Computed values

Crystal & Symmetry & System & Method & Remark & Result \\
\hline
Ca$_{2}$AlGeP & P2$_{1}$/m & V$_{\mathrm{Al}}$ (q = 0) center, periodic cell with 30 atoms & MS-B86bl & doubtful: the moment doesn't fit the electron count, so bands are partly filled on this k-mesh & calculated largest energy gap near the Fermi level 0.291 eV; calculated E$_{LUMO}$ − E$_{HOMO}$ 0.000 eV \\
Pb$_{2}$ZnReO$_{6}$ & I4/m & - & DFT (r2SCAN) & - & mass density 9.956 g/cc; avg. NN distance r$_{NN}$ 2.079 angstrom; lattice parameter a 5.561 angstrom; length of lattice vector c 8.220 angstrom; average distance from Pb to its 12 nearest neighbors 2.833 angstrom \\
Pd2Al & Pnma & Ga substituting for Pd (site 2 of 2), 1 in 16 & r2SCAN-L & doubtful: it includes the strain energy of another functional's geometry & ΔE$_{sub}$ 0.48 eV \\
ScMnGe & P31m & C$_{\mathrm{i}}$ (q = 0) center, 27-atom supercell, elemental reference states & DFT (r2SCAN) & - & ΔE$_{f}$ 0.45 eV \\
W3Mo2Si10 & I4/mmm & - & PET-MAD-S 1.6 (machine-learned potential) & - & bulk modulus B$_{0}$ 198 GPa \\
NiTe & R3m & P$_{\mathrm{Te}}$ center, sublattice concentration 1/15 & hybrid DFT (HSE06) & - & ΔE$_{sub}$ 0.28 eV \\
V$_{4}$Cr & R$\bar{3}$m & - & HSEsol & - & calculated bandgap energy 0.00 eV \\
Ag$_{3}$In & C2/m & Ga$_{\mathrm{In}}$ center, sublattice concentration 1/8 & DFT (LDA) & - & density of states within about 0.4 eV of the Fermi energy 0.312 states/eV per atom \\
MgZr$_{3}$Rh$_{4}$ & R$\bar{3}$m & (11$\bar{2}$0) slab, 9.1 Å thick layer & hybrid DFT (HSE06) & - & density of states within about 0.2 eV of the Fermi energy 0.427 states/eV per atom \\
Sr4O2TeSe & Amm2 & - & hybrid DFT (HSE06) & - & average distance from Se to its 17 nearest neighbors 3.755 angstrom \\
Al5As2Sb3 & R3m & (11-20) surface, 8.4 Å film & DFT-PBEsol & - & calculated lowest direct bandgap 1.093 eV \\
Ni$_{5}$Cu$_{2}$Au$_{2}$ & Immm & - & PBEsol+DMFT & - & maximum long-time d-shell magnetic moment in the paramagnetic phase 0.340 μ_B; maximum short-time (τ = 0) d-shell moment 1.019 μ_B; effective mass enhancement 2.381 \\